First-principles data

compound	space group	system	functional	closest aluminum–carbon distance, charge state +1 [angstrom]	off-centre displacement of the Al atom at charge +1 [angstrom]	closest aluminum–carbon distance, charge state 0 [angstrom]	off-centre displacement of the Al atom at charge 0 [angstrom]
carbon	Fd-3m, no. 227	Al(C) center	DD-RSH-CAM	1.78	0.01	1.76	0.02